Formula & Symmetry & Method & Remark & ΔH$_{f}$ [eV atom⁻¹] \\
\hline
monoclinic ZrVC & #11 & PET-OMat-S (machine-learned potential) & - & -0.4 \\
monoclinic Sc$_{3}$Co$_{6}$ZnIn$_{2}$ & #12 & PET-OMat-S (machine-learned potential) & - & -0.2 \\
YNi4Si & Cmmm & HSE06 hybrid DFT & - & -0.6 \\
CdHgS2 & P3m1 & DFT (PBEsol) & - & -0.4 \\
CdPbSeTe & P3m1 & r2SCAN meta-GGA & doubtful: it includes the strain energy of another functional's geometry & -0.4 \\
In4B2As3Sb3 & P3m1 & DFT (PBEsol) & - & 0.4 \\
rhombohedral CdGa$_{4}$Sb$_{4}$Te & #160 & r2SCAN meta-GGA & - & -0.3 \\
double perovskite Ba2ScTaO6 & Fm-3m & DFT (PBEsol) & - & -3.3 \\
rhombohedral CsKPtH$_{2}$ & #160 & SevenNet-l3i5 (machine-learned potential) & - & -0.3 \\
trigonal LaTiPt$_{2}$Ge$_{2}$ & #164 & MS-B86bl & - & -1.0 \\
Au4CuSi & Cmmm & optB86b-vdW & doubtful: it includes the strain energy of another functional's geometry & 0.0 \\
monoclinic TeOBr$_{2}$I$_{2}$ & #12 & rVV10 & - & -0.5 \\
rhombohedral ordered Zr$_{0.25}$Ti$_{0.75}$S$_{2}$ & #166 & HSE06 hybrid DFT & - & -1.5 \\
tetragonal SrFeRhP$_{2}$ & #119 & DFT (PBEsol) & - & -1.0 \\
orthorhombic KLaGe$_{2}$O$_{6}$ & #44 & DFT (PBEsol) & - & -2.2 \\
hexagonal KLaO$_{2}$ & #194 & DFT-LDA & doubtful: it includes the strain energy of another functional's geometry & -3.0 \\
Sn2Ge3S2Te3 & Cm & HSE06 hybrid DFT & doubtful: it includes the strain energy of another functional's geometry & -0.1 \\
monoclinic BaCaBiTaO$_{6}$ & #8 & HSE06 hybrid DFT & - & -2.6 \\
WMoO6 & R3m & DFT (PBEsol) & - & -2.1 \\
tetragonal Hf$_{2}$Sn$_{2}$O & #123 & r2SCAN meta-GGA & - & -0.7 \\
KAgMgS2 & P2/c & DFT-LDA & doubtful: it relaxed to a cell whose proportions differ from the given one's by over 8% & -1.0 \\
monoclinic LuWN$_{3}$ & #11 & MS0 & - & -1.0 \\
YScAg4 & Cmmm & HSE06 hybrid DFT & doubtful: it includes the strain energy of another functional's geometry & -0.3 \\
trigonal HfNb$_{2}$TaN$_{4}$ & #156 & HSE06 hybrid DFT & - & -1.3 \\
rhombohedral ordered Mg$_{0.4}$Cd$_{0.2}$Zn$_{0.4}$Te & #160 & r2SCAN meta-GGA & - & -0.7 \\
monoclinic Ta$_{2}$TiGeSi$_{5}$ & #5 & PET-OMat-S (machine-learned potential) & - & -0.5 \\
tetragonal Ba$_{4}$PBiO & #107 & rSCAN & doubtful: it includes the strain energy of another functional's geometry & -1.7 \\
tetragonal RbAgCdTe$_{2}$ & #119 & WC & - & -0.6 \\
monoclinic Tl$_{2}$Li$_{3}$I$_{5}$ & #12 & DFT (PBEsol) & - & -1.1 \\
Li2ZnSnSeTe3 & Cm & MACE-MPA-0 (machine-learned potential) & - & -0.6 \\
orthorhombic ordered Hf$_{0.5}$Zr$_{1.5}$CN & #47 & DFT (PBEsol) & - & -1.5 \\
orthorhombic ordered Ta$_{0.75}$Nb$_{0.25}$W & #25 & PET-OMAD-S (machine-learned potential) & - & 0.1 \\